First-principles data

Compound; Space group; Method; Result
Hf(CN2)2; Pbcn; r2SCAN, averaged at 300 K, over all directions; average hole effective mass 1.27 m₀
Ag2HgGeTeSe3; Cm; r2SCAN+rVV10; cell volume per atom 27.1 Å³ per atom